Computed values

BaCrSeO6 in C2, no. 5
functional: r²SCAN
lattice parameter along the a axis: 5.060 Å
cell length b: 8.506 Å
cell parameter along the c axis: 5.769 Å

CdZn3S3Se in Pma2, no. 28, neutral Zn monovacancy (next to 3 S and 1 Se), periodic cell with 32 atoms
functional: r²SCAN
remark: doubtful: the moment doesn't fit the electron count, so bands are partly filled on this k-mesh
net spin magnetic moment per cell: 0.894 μ_B
max. atomic spin moment m_s: 0.234 μ_B

NiRe2O8 (nickel(II) perrhenate) in P-3m1, no. 164, Mo replacing Re, 1/6 substitution
functional: r²SCAN+rVV10
net spin magnetic moment per cell: 7 μ_B
max. atomic spin moment m_s: 1.814 μ_B

CoPtPdNi in I-4m2, no. 119, neutral antisite Ni on the Pt sublattice, periodic cell with 32 atoms
functional: PBEsol
mean outward NN displacement Δr around the defect: -0.042 Å
largest displacement magnitude among host-lattice atoms: 0.051 Å

Fe4CoSi in P4/mmm, no. 123
functional: PBEsol
formation enthalpy: -0.21 eV/atom

ordered InP0.5Sb0.5 in P3m1, no. 156, neutral In monovacancy (site 5 of 6), periodic cell with 36 atoms
functional: r²SCAN+D3(BJ)
remark: doubtful
net spin magnetic moment per cell: 0.124 μ_B
max. atomic spin moment m_s: 0.014 μ_B

chalcopyrite silver gallium disulfide, O replacing S, 1/16 substitution
functional: HSE06
theoretical maximum gap around the Fermi energy: 2.123 eV
theoretical energy separation between the highest filled and lowest empty states: 2.123 eV
lab value: undoped AgGaS2 (I-42d): band gap 2.7 eV

theta-Al2Cu in I4/mcm, Zr substituting for Al, 25% Zr
functional: PBEsol
near-Fermi-level density of states (DOS, window half-width ≈ 0.4 eV): 0.515 states/eV per atom

Mo2VO6 in P42/mnm, (001) surface, 12.5 Å film
functional: HSE06
remark: doubtful
theoretical E_g: 0.00 eV

Nb2WCo4Ag in Pmmm, no. 47
functional: PBEsol
average volume per atom: 13.2 Å^3/atom

ThCuPO in P4/nmm, no. 129, (100) surface, 3.9 Å thick film
functional: r²SCAN+D4
surface energy per unit area: 1.53 J/m^2

BaMg6Ag2 in P4/mmm, no. 123
functional: r²SCAN+SOC
near-Fermi-level density of states (DOS, window half-width ≈ 0.4 eV): 0.472 states/eV per atom

Na2HgBr4 in Cmmm, no. 65, neutral Br monovacancy (4-fold site), periodic cell with 28 atoms
functional: HSE06
theoretical maximum gap around the Fermi energy: 2.561 eV
theoretical energy separation between the highest filled and lowest empty states: 0.000 eV

Sc2I3 in C2/m
functional: PET-OMat-S+D3(BJ) (machine-learned potential)
B_0: 19 GPa

K2NbCl2Br4 in C2/m, no. 12, (001) surface, 17.7 Å thick film
functional: r²SCAN
nearest-neighbor distance averaged over all atoms: 2.675 Å
slab thickness between the outermost nuclei: 15.27 Å
separation of the closest pair of atoms: 2.361 Å

Pd13Sn2 in P-1, no. 2
functional: r²SCAN
average volume per atom: 15.5 Å^3/atom

Mg7In2Ga in P3m1, no. 156, neutral Mg monovacancy (next to 4 In and 6 Mg), vs. pure elements, 70 atoms/cell
functional: AM05
remark: doubtful: it includes the strain energy of another functional's geometry
formation enthalpy: 0.40 eV

FePt2 in P63/mmc, (10-10) surface, 14.9 Å film
functional: HSEsol
electron work function: 4.64 eV

TaNb2Mo3 in Amm2
functional: HSEsol
theoretical E_g: 0.00 eV

Cu3Al in P63/mmc
functional: EAM (force field)
average volume per atom: 11.6 Å^3/atom

In2GaAl3N6 in R3, no. 146
functional: evGW@r²SCAN
theoretical maximum gap around the Fermi energy: 2.805 eV
theoretical energy separation between the highest filled and lowest empty states: 2.805 eV

In4N3P in P3m1, neutral N vacancy (site 3 of 3), 32-atom cell
functional: r²SCAN+SOC
near-Fermi-level density of states (DOS, window half-width ≈ 0.4 eV): 0.137 states/eV per atom

MgZr2Ti in P4/mmm, no. 123, (110) surface, 8.5 Å thick film
functional: HISS
near-Fermi-level density of states (DOS, window half-width ≈ 0.2 eV): 0.709 states/eV per atom

Zr2ZnSi in C2, no. 5, Mo replacing Zr (next to 3 Si and 4 Zn), 1/14 substitution
functional: HSE06
substitutional energy: 1.55 eV